Computed values

| Compound | Space group | Case | Theory | Result |
|---|---|---|---|---|
| Cs2Cu2SnS4 | Ibam, #72 | - | r²SCAN+rVV10 | volume 25.2 Å³/atom |
| MnNi2In2 | P-3m1, #164 | - | DFT-r2SCAN | bulk modulus 111 GPa |
| Ho2Pt (001) surface | Pnma, #62 | - | RPBE | adsorption energy of N by RPBE -2.07 eV; adsorption energy of N2 by RPBE -1.36 eV; adsorption energy of N less that of N2 by RPBE -0.72 eV |
| Pt2B | P-3m1, #164 | - | DFT-r2SCAN | computed band gap 0.00 eV |
| BaY4AcO8 | Pmn21 | - | DFT-r2SCAN | density 6.53 g/cm³; energy above competing phases 77 meV/atom; cohesive energy 6.74 eV/atom; states at Fermi level 0.10 per eV per atom |
| NaHf2Ta5Bi | P4/nmm, #129 | - | DFT-r2SCAN | density 12.80 g/cm³; energy above competing phases 133 meV/atom; cohesive energy 6.20 eV/atom; states at Fermi level 1.10 per eV per atom |
| NaAlTe2 (100) surface | Fdd2, #43 | against: water | r²SCAN+rVV10 | semilocal ionisation energy 5.30 eV; semilocal electron affinity 2.58 eV |
| Lu2AgZn | Fm-3m, #225 | - | DFT-r2SCAN | volume 21.5 Å³/atom |